Relaxed structures from a DFT study of the aqueous half-reaction [Cu(NH2OH)3(H2O)3]²⁺ + e⁻ ⇌ [Cu(NH2OH)3]⁺ + 3 H2O; ligand, in any protonation state: hydroxylamine

They can include metastable forms and fragments. Learned potentials proposed many of the starting structures.

A dissolved species (1 Cu, 15 H, 3 N and 6 O atoms, charge +2, doublet), relaxed in B3LYP-D4 in a continuum of water:
25
pbc="F F F"
Cu 0.173 -0.352 0.049
N -2.393 0.601 0.827
O -1.263 0.008 1.367
H -2.245 1.606 0.638
H -2.646 0.141 -0.066
N 1.452 0.583 1.367
O 0.784 1.201 2.448
H 1.992 1.312 0.889
H 2.124 -0.084 1.762
N 1.655 -0.643 -1.313
O 1.944 0.477 -2.128
H 1.402 -1.418 -1.937
H 2.537 -0.907 -0.859
O -1.321 -0.977 -1.275
O -0.173 1.826 -1.122
O 0.404 -2.537 0.786
H -0.088 -2.67 1.611
H -1.211 -0.692 -2.198
H -0.904 2.015 -1.731
H -0.162 0.943 2.291
H -1.426 -1.943 -1.309
H 1.316 -2.792 1
H 1.23 1.127 -1.911
H 0.006 2.664 -0.666
H -3.186 0.51 1.48

A dissolved species (1 Cu, 13 H, 3 N and 5 O atoms, charge +2, doublet), relaxed in B3LYP-D4 in a continuum of water:
22
pbc="F F F"
Cu 0.047 -0.248 -0.377
N 1.157 -1.868 0.144
O 0.437 -2.699 1.03
H 1.405 -2.412 -0.693
H 2.033 -1.586 0.603
N 1.682 0.705 -1.16
O 1.392 1.983 -1.684
H 2.114 0.155 -1.912
H 2.394 0.831 -0.43
N -1.864 1.842 -0.185
O -1.031 1.234 -1.117
H -2.02 2.828 -0.444
H -1.432 1.804 0.761
O -0.028 0.806 1.676
O -1.671 -1.248 0.109
H 0.947 -3.522 1.149
H 0.407 2.045 -1.563
H -2.782 1.372 -0.146
H 0.777 1.268 1.96
H -0.297 0.264 2.435
H -1.424 -2.111 0.494
H -2.244 -1.442 -0.651

A dissolved species (1 Cu, 13 H, 3 N and 5 O atoms, charge +2, doublet), relaxed in B3LYP-D4 in a continuum of water:
22
pbc="F F F"
Cu -0.309 0.422 0.029
N -0.117 -1.278 -2.258
O 0.247 -0.02 -1.806
H -0.882 -1.222 -2.948
H -0.438 -1.839 -1.434
N -0.091 2.365 -0.522
O 0.09 2.576 -1.908
H -0.921 2.902 -0.245
H 0.712 2.791 -0.043
N -0.317 -2.076 1.372
O -0.905 -1.437 0.288
H -0.252 -3.089 1.193
H 0.64 -1.7 1.534
O -0.986 0.912 1.905
O 1.709 -0.138 1.061
H 0.687 -1.749 -2.7
H 0.115 1.662 -2.282
H -0.871 -1.938 2.232
H -1.954 0.96 1.971
H -0.657 1.741 2.292
H 2.032 0.398 1.803
H 2.468 -0.243 0.467

A dissolved species (1 Cu, 13 H, 3 N and 5 O atoms, charge +2, doublet), relaxed in B3LYP-D4 in a continuum of water:
22
pbc="F F F"
Cu 0.179 0.368 0.083
N 0.311 1.532 -1.595
O -0.878 1.517 -2.362
H 0.453 2.509 -1.314
H 1.086 1.293 -2.225
N 1.807 -0.71 -0.494
O 2.128 -1.743 0.41
H 1.622 -1.122 -1.418
H 2.619 -0.085 -0.587
N 0.028 -0.667 1.828
O -1.157 -0.34 2.52
H 0.837 -0.462 2.429
H 0.033 -1.676 1.636
O -1.489 -0.775 -1.037
O -1.104 1.761 0.855
H -1.312 0.667 -2.117
H 2.908 -2.209 0.057
H -1.102 -0.73 3.412
H -1.275 -1.651 -1.397
H -2.341 -0.877 -0.584
H -1.823 2.038 0.262
H -1.531 1.36 1.638

A dissolved species with 12 outer waters (1 Cu, 39 H, 3 N and 18 O atoms, charge +2, doublet), relaxed in B3LYP-D4 in a continuum of water:
61
pbc="F F F"
Cu 0.362 -0.357 -0.418
N -2.412 0.362 0.025
O -1.222 0.094 0.7
H -2.454 1.37 -0.26
H -2.449 -0.233 -0.821
N 1.421 0.651 1.044
O 0.584 1.524 1.793
H 2.148 1.239 0.626
H 1.874 0.018 1.725
N 2.038 -0.759 -1.517
O 2.596 0.343 -2.214
H 1.821 -1.48 -2.214
H 2.777 -1.138 -0.907
O -0.911 -1.104 -1.809
O 0.572 1.866 -1.715
O 0.781 -2.603 0.459
H 0.51 -2.732 1.399
H -0.827 -0.738 -2.741
H -0.106 2.061 -2.397
H -0.329 1.228 1.514
H -0.831 -2.092 -1.868
H 1.762 -2.65 0.482
H 1.917 1.071 -2.088
H 0.542 2.624 -1.09
H -3.212 0.143 0.662
O -0.813 -0.061 -4.23
H 0.128 0.01 -4.519
H -1.102 0.852 -4.021
O 2.526 -1.232 3.002
H 1.755 -1.812 3.21
H 2.939 -1.011 3.849
O -1.691 -0.889 3.201
H -1.233 -0.226 3.769
H -1.483 -0.592 2.28
O 0.147 3.775 0.222
H 0.408 3.179 0.957
H 0.566 4.632 0.391
O 1.869 -0.073 -4.894
H 2.261 0.115 -4.013
H 2.19 0.637 -5.471
O -2.346 3.088 -0.742
H -3.071 3.669 -0.466
H -1.525 3.463 -0.343
O 3.525 -2.172 0.637
H 4.199 -2.864 0.705
H 3.36 -1.86 1.559
O -4.203 -0.196 2.164
H -3.453 -0.501 2.723
H -4.796 -0.959 2.096
O -0.441 -3.748 -1.652
H 0.013 -3.513 -0.803
H -1.187 -4.312 -1.403
O 0.248 -2.754 3.145
H 0.064 -3.568 3.638
H -0.536 -2.157 3.269
O -1.623 2.48 -3.324
H -1.546 3.278 -3.869
H -2.02 2.773 -2.468
O -0.019 0.917 4.501
H -0.396 1.717 4.898
H 0.336 1.208 3.635

A dissolved species (1 Cu, 9 H, 3 N and 3 O atoms, charge +1, singlet), relaxed in B3LYP-D4 in a continuum of water:
16
pbc="F F F"
Cu 0.269 0.315 0.08
N 1.253 1.815 0.966
O 0.861 2.229 2.282
H 1.207 2.665 0.393
H 2.25 1.586 1.045
N 0.513 -0.499 -1.78
O -0.624 -1.287 -2.128
H 1.336 -1.112 -1.793
H 0.644 0.192 -2.527
N -1.243 -0.762 1.009
O -1.794 -1.882 0.309
H -2.039 -0.162 1.251
H -0.904 -1.142 1.899
H -0.41 -1.806 -2.925
H 0.109 1.663 2.517
H -1.427 -1.814 -0.599

A dissolved species (1 Cu, 9 H, 3 N and 3 O atoms, charge +1, singlet), relaxed in B3LYP-D4 in a continuum of water:
16
pbc="F F F"
Cu 0.38 0.313 -0.067
N 1.476 1.711 0.85
O 1.132 2.099 2.187
H 1.479 2.583 0.309
H 2.457 1.414 0.903
N 0.507 -0.435 -1.966
O -0.459 -1.409 -2.375
H 1.425 -0.859 -2.14
H 0.421 0.328 -2.645
N -1.217 -0.655 0.844
O -1.514 -1.861 0.144
H -2.054 -0.06 0.815
H -1.063 -0.904 1.828
H -0.939 -1.649 -1.553
H 0.338 1.586 2.407
H -2.371 -2.202 0.46

A dissolved species with 12 outer waters (1 Cu, 33 H, 3 N and 15 O atoms, charge +1, singlet), relaxed in B3LYP-D4 in a continuum of water:
52
pbc="F F F"
Cu 1.259 -0.337 -0.805
N 2.283 1.023 0.204
O 2.23 0.948 1.642
H 2.019 1.986 -0.042
H 3.287 0.913 -0.004
N 0.77 -0.884 -2.684
O 0.118 -2.154 -2.838
H 1.6 -0.953 -3.281
H 0.153 -0.191 -3.128
N 0.235 -1.741 0.404
O -0.898 -2.212 -0.322
H -0.107 -1.287 1.26
H 0.784 -2.559 0.688
H -0.317 -2.324 -1.967
H 1.289 0.717 1.887
H -1.461 -2.769 0.304
O 0.811 3.688 0.007
H 0.718 4.556 -0.414
H 1.249 3.855 0.876
O -2.749 -1.042 2.671
H -3.336 -0.595 2.014
H -1.897 -0.562 2.61
O -1.822 -1.875 -4.813
H -1.16 -2.119 -4.125
H -2.61 -2.398 -4.6
O -1.398 2.145 0.675
H -1.623 1.493 -0.031
H -0.656 2.696 0.336
O -2.38 -3.421 1.461
H -2.527 -2.596 2.002
H -1.902 -4.033 2.04
O -2.219 0.161 -1.042
H -1.778 -0.695 -0.853
H -2.103 0.329 -2.009
O -0.309 0.495 2.434
H -0.325 0.898 3.316
H -0.744 1.164 1.824
O -4.335 0.085 0.696
H -3.657 0.176 -0.016
H -4.614 0.991 0.895
O -1.742 0.628 -3.699
H -1.913 -0.203 -4.206
H -2.233 1.327 -4.156
O 5.08 -0.041 -0.111
H 4.766 -0.592 0.641
H 5.829 0.46 0.244
O 3.735 -1.399 1.928
H 4.162 -1.504 2.792
H 3.163 -0.605 2.019
O 2.073 3.626 2.457
H 2.267 2.674 2.304
H 2.939 4.055 2.516

A dissolved species with 12 outer waters (1 Cu, 35 H, 3 N and 16 O atoms, charge +1, singlet), relaxed in B3LYP-D4 in a continuum of water:
55
pbc="F F F"
Cu 0.44 0.895 0.186
N 0.871 2.243 1.585
O 1.016 1.67 2.892
H 0.147 2.96 1.685
H 1.761 2.731 1.39
N 1.31 -0.017 -1.415
O 1.06 -1.428 -1.538
H 2.331 0.092 -1.399
H 0.963 0.4 -2.288
N -1.218 -0.398 0.405
O -0.669 -1.716 0.521
H -1.807 -0.381 -0.434
H -1.835 -0.238 1.212
H 0.461 -1.657 -0.781
H 1.103 0.684 2.74
H -1.429 -2.363 0.396
O 1.296 -0.941 2.452
H 2.164 -1.089 2.006
H 0.631 -1.376 1.881
O -1.321 1.903 4.33
H -1.489 2.846 4.477
H -0.459 1.866 3.85
O -3.133 0.935 -2.038
H -3.054 1.452 -1.201
H -2.294 1.088 -2.53
O -2.813 -3.162 0.012
H -3.068 -2.704 -0.829
H -2.63 -4.08 -0.24
O -3.33 -1.746 -2.26
H -4.121 -1.964 -2.775
H -3.353 -0.76 -2.127
O 3.569 3.191 0.883
H 3.792 2.391 0.347
H 3.588 3.927 0.253
O -0.866 -1.713 -3.617
H -0.189 -1.765 -2.911
H -1.727 -1.825 -3.154
O -0.75 1.022 -3.496
H -0.795 0.052 -3.69
H -0.772 1.461 -4.359
O 3.32 -2.925 -0.902
H 2.505 -2.463 -1.206
H 3.036 -3.829 -0.697
O 4.08 0.866 -0.516
H 4.045 0.125 0.137
H 4.958 0.809 -0.921
O -2.914 2.442 0.284
H -2.014 2.805 0.302
H -2.97 1.875 1.091
O -2.972 0.782 2.483
H -3.831 0.571 2.879
H -2.433 1.198 3.205
O 3.722 -1.253 1.185
H 4.452 -1.526 1.761
H 3.637 -1.963 0.495
